rev-vdW-DF2 run on BaSnO₂ (Pma2) finished: wavenumber of the lowest-lying optical phonon at the Brillouin zone centre (negative if imaginary) = -216.9 cm^-1
r²SCAN run on CrVO4-type iron phosphate, opposite spins on successive (001) layers finished: magnetic moment per atom = 0.00 μB/atom
PET-OMAD-S (machine-learned potential) run on CuAu-ordered GaAlN₂ finished: cell volume per atom = 10.9 Å^3/atom
PBE+D3(BJ) run on B3 aluminum phosphide, (110)-plane biaxial strain: +1.2% finished: E_strained − E_unstrained = 3.250 meV per atom, mean in-plane stress (negative in compression) = 2.128 GPa